First-principles data

We ran PET-MAD-S 1.6 (machine-learned potential) on MgPb3S3Se (R3m) (+4.5% biaxial strain in the (0001) plane) and found that its energy relative to the unstrained cell is 24.26 meV/atom and its mean in-plane stress, positive in tension is 3.335 GPa.

When ordered Mg0.2Cd0.4Hg0.4Te (R3m) is calculated with r2SCAN, the formation energy is -0.51 eV/atom.

When AsGa4NP2 (P3m1) (P3m1 order with 40% unlike pairs) is calculated with GFN1-xTB (tight binding), the volume is 20.6 Å³/atom.

We ran PBEsol+SOC on C6H18Cr2N12 (R-3) (at 2 GPa) and found that its magnetic moment is 0.16 μB/atom.

We ran r2SCAN+D3(BJ) on C2H9N4Te4P (Cc) and found that its lattice constant a is 8.070 Å, its lattice constant b is 7.953 Å, its lattice constant c is 20.66 Å, its density is 3.160 g/cm³, its mean distance to the nearest neighbour is 1.352 Å and its β of the conventional cell is 91.93 °.

We ran PBEsol on Cu2O (P4_2/mnm) and found that its formation energy is -0.20 eV/atom. In the lab, Cu2O (cuprite, Pn-3m) shows a formation enthalpy of -168.6 kJ/mol, or -0.5825 eV/atom (298 K).

When ordered Mg0.2Zn0.8Se0.4Te0.6 (R3m) is calculated with PBEsol+D3, the computed band gap is 0.80 eV.

When SeSn (Pm-3m) is calculated with MS2, the computed band gap is 0.00 eV. When SeSn (B29, Pnma) is measured, the band gap is 0.88 eV.

We ran BEEF-vdW on Ni3P4PtTi3 (Cm) and found that its electron effective mass is 1.82 m_e.

We ran LDA+SOC on As3Pd4Sr2 (I-4m2) and found that its density of states within about 0.2 eV of the Fermi level is 0.477 states/eV per atom.

When Y5InN6 (P2/m) is calculated with r2SCAN, the mean distance from the Y site to its 6 nearest neighbours is 2.429 Å.

When Cs2IrF5 (P4/mmm) is calculated with r2SCAN+rVV10, the volume is 21.3 Å³/atom.

When CdGa4Sb4Se (R3m) (-0.8% biaxial strain in the (0001) plane) is calculated with HSE06, the lattice constant a is 4.302 Å, the lattice constant c is 53.46 Å, the density is 5.565 g/cm³, the mean distance to the nearest neighbour is 2.606 Å, the shortest distance from Ga to its first shell of neighbours is 2.445 Å and the longest distance from Ga to its first shell of neighbours is 2.665 Å.

When AlO8Sc3Zn2 (R-3m) (on the lattice of Zn2Ga3AlO8) is calculated with r2SCAN, the computed smallest direct gap is 4.237 eV.

When LaFe4Al8 (I4/mmm) (spins ferromagnetic) is calculated with PBEsol, the density of states within about 0.4 eV of the Fermi level is 0.628 states/eV per atom, the spin polarisation near the Fermi level is -33.18 % and the largest spin moment on one atom is 1.490 μB.

When Hf2W2N3 (Imm2) (-3% biaxial strain in the (010) plane, other dimensions held) is calculated with MACE-MPA-0 (machine-learned potential), the energy relative to the unstrained cell is 48.07 meV/atom and the mean in-plane stress, positive in tension is -23.77 GPa.